Compound & Symmetry & Case & Method & Result & lab value \\
\hline
Ag2AlGaO4 & R-3m & - & MACE-MPA-0+D3(BJ) (machine-learned potential) & shear modulus (Hill average) 60.94 GPa; Young's modulus (Hill average) 161.7 GPa; elastic constant C11 252.5 GPa; elastic constant C12 88.03 GPa; elastic constant C13 72.12 GPa; elastic constant C33 468.9 GPa & - \\
tetragonal Ti$_{2}$Ni$_{4}$InGa & P4/mmm & - & PET-OMat-S (machine-learned potential) & shear modulus (Hill average) 38.21 GPa; Young's modulus (Hill average) 105.3 GPa; elastic constant C11 194.3 GPa; elastic constant C12 111.3 GPa; elastic constant C13 129.7 GPa; elastic constant C33 170.9 GPa & - \\
α-Sn & Fd-3m & - & GFN1-xTB (tight binding) & shear modulus (Hill average) 17.86 GPa; Young's modulus (Hill average) 48.66 GPa; elastic constant C11 74.51 GPa; elastic constant C12 50.90 GPa; elastic constant C44 23.57 GPa; Poisson's ratio (Hill average) 0.362 & C11 69.1 GPa (α (diamond cubic)), C12 29.3 GPa (gray tin), C44 36.2 GPa (semiconducting form); Sn (body-centred tetragonal, I41/amd): Young's modulus 55 GPa; Sn (tetragonal, I41/amd): shear modulus 18.4 GPa, Poisson's ratio 0.33 (298 K) \\
tetragonal Fe$_{3}$ZnCd$_{2}$ & P4/mmm & - & PBEsol & shear modulus (Hill average) 57.84 GPa; Young's modulus (Hill average) 151.6 GPa; elastic constant C11 256.2 GPa; elastic constant C12 55.78 GPa; elastic constant C13 104.9 GPa; elastic constant C33 162.9 GPa & - \\
orthorhombic HfZr$_{2}$N & Cmc2$_{1}$ & - & PET-OMat-S (machine-learned potential) & shear modulus (Hill average) 55.80 GPa; Young's modulus (Hill average) 145.9 GPa; Poisson's ratio (Hill average) 0.307; longitudinal speed of sound in a polycrystal 4.807 km/s; transverse speed of sound in a polycrystal 2.536 km/s; elastic Debye temperature 322.4 K & - \\
rhombohedral In$_{4}$GaP$_{4}$Bi & R3m & - & PET-MAD-S 1.6 (machine-learned potential) & shear modulus (Hill average) 25.50 GPa; Young's modulus (Hill average) 66.85 GPa; elastic constant C11 94.38 GPa; elastic constant C12 41.16 GPa; elastic constant C13 37.07 GPa; elastic constant C33 111.2 GPa & - \\
Au1 Eu1 Ge1 Zn2 & No. 107 & - & PET-OMat-S (machine-learned potential) & shear modulus (Hill average) 25.58 GPa; Young's modulus (Hill average) 67.90 GPa; elastic constant C11 96.40 GPa; elastic constant C12 33.18 GPa; elastic constant C13 59.99 GPa; elastic constant C33 103.1 GPa & - \\
tetragonal V$_{5}$CuSi$_{2}$ & P-4m2 & - & PET-OMat-S (machine-learned potential) & shear modulus (Hill average) 58.73 GPa; Young's modulus (Hill average) 157.8 GPa; elastic constant C11 233.2 GPa; elastic constant C12 169.8 GPa; elastic constant C13 98.05 GPa; elastic constant C33 318.3 GPa & - \\
orthorhombic CdHgZn$_{2}$Te$_{4}$ & Amm2 & Cm site ordering, fraction of unlike pairs = 46% & Stillinger-Weber (force field) & shear modulus (Hill average) 19.15 GPa; Young's modulus (Hill average) 50.80 GPa; highest zone-centre vibration of the computed cell 266.0 cm⁻¹; energy relative to the Pm order with 46% unlike pairs 2.878 meV/atom; Poisson's ratio (Hill average) 0.327; longitudinal speed of sound in a polycrystal 3.409 km/s & - \\
tetragonal CoAu$_{2}$Pd & P4/mmm & - & EAM (force field) & shear modulus (Hill average) 45.02 GPa; Young's modulus (Hill average) 124.8 GPa; elastic constant C11 250.6 GPa; elastic constant C12 132.2 GPa; elastic constant C13 167.6 GPa; elastic constant C33 206.9 GPa & - \\
tetragonal Li$_{4}$WO$_{5}$ & I4 & - & PBEsol & shear modulus (Hill average) 61.00 GPa; Young's modulus (Hill average) 143.3 GPa; elastic constant C11 116.3 GPa; elastic constant C12 31.78 GPa; elastic constant C13 57.67 GPa; elastic constant C33 150.2 GPa & - \\
trigonal Mo$_{2}$Ta$_{2}$S$_{5}$Te$_{3}$ & P3m1 & - & rVV10 & shear modulus (Hill average) 26.44 GPa; Young's modulus (Hill average) 67.38 GPa; elastic constant C11 148.2 GPa; elastic constant C12 42.31 GPa; elastic constant C13 14.51 GPa; elastic constant C33 60.91 GPa & - \\
Sc8AsP3Te4 & R-3m & - & PET-OMAD-S (machine-learned potential) & shear modulus (Hill average) 57.13 GPa; Young's modulus (Hill average) 139.7 GPa; elastic constant C11 157.5 GPa; elastic constant C12 38.55 GPa; elastic constant C13 53.03 GPa; elastic constant C33 150.8 GPa & - \\
orthorhombic MgNb$_{2}$S$_{4}$ & Imm2 & at 4 gigapascals & PET-MAD-S 1.6 (machine-learned potential) & shear modulus (Hill average) 23.68 GPa; Young's modulus (Hill average) 65.94 GPa; Poisson's ratio (Hill average) 0.393; longitudinal speed of sound in a polycrystal 5.453 km/s; transverse speed of sound in a polycrystal 2.293 km/s; elastic Debye temperature 295.6 K & - \\
orthorhombic TiNbCo$_{5}$Ni & Pmm2 & - & PET-OMat-S (machine-learned potential) & shear modulus (Hill average) 105.7 GPa; Young's modulus (Hill average) 269.8 GPa; Poisson's ratio (Hill average) 0.276; longitudinal speed of sound in a polycrystal 6.275 km/s; transverse speed of sound in a polycrystal 3.491 km/s; elastic Debye temperature 508.1 K & - \\
monoclinic RhNiCu$_{5}$ & Cm & - & PET-OMat-S (machine-learned potential) & shear modulus (Hill average) 55.88 GPa; Young's modulus (Hill average) 150.7 GPa; Poisson's ratio (Hill average) 0.348; longitudinal speed of sound in a polycrystal 5.041 km/s; transverse speed of sound in a polycrystal 2.433 km/s; elastic Debye temperature 355.2 K & - \\